{"compound": "(10-10)-oriented Zr5CdBi3 surface", "space_group": "P6_3/mcm, no. 193", "method": "r2SCAN meta-GGA", "γ_surf [J/m²]": 1.02}
{"compound": "(211)-oriented In32P31N surface", "space_group": "P-43m, no. 215", "method": "r2SCAN+rVV10", "γ_surf [J/m²]": 1.08}